Computed values

| crystal | space group | system | method | result |
|---|---|---|---|---|
| HfTiTa2Se2Te6 | P1 | - | r2SCAN+D3(BJ) | formation energy -0.7 eV/atom |
| vanadium ruthenium zinc silicide (V2Ru4ZnSi) | P4/nmm | biaxially strained by +4.5% in the (100) plane | r²SCAN | electronic DOS in a window of about ±0.4 eV centered on the Fermi energy 0.356 states/eV per atom; average in-plane stress (tensile positive) 15.95 GPa |
| silver bismuth selenide (Ag3BiSe4) | C2/m | - | HSE | theoretical band gap 0.0 eV |
| HfAs2 | Pnma | - | GGA-PBEsol | mean atomic volume 18 Å^3/atom |
| Ru-Pt-Ni-Ga compound RuPt2Ni2Ga5 | P4mm | under an applied pressure of 2 GPa | vdW-DF-C09 | electronic DOS in a window of about ±0.2 eV centered on the Fermi energy 0.434 states/eV per atom |
| gallium bismuth oxide (GaBiO2) | C2/m | - | r²SCAN | formation energy -1.4 eV/atom |
| NiAs-type MgTe | P63/mmc | +2% uniaxial strain along [11-20], other dimensions held | MN12-L | directionally averaged hole effective mass (harmonic mean) 0.404 m₀ |
| barium iridium oxide (Ba3IrO6) | C2/m | (010) plane strained biaxially by +2.4%, remaining dimensions unchanged | HSE | average in-plane stress (tensile positive) 4.490 GPa |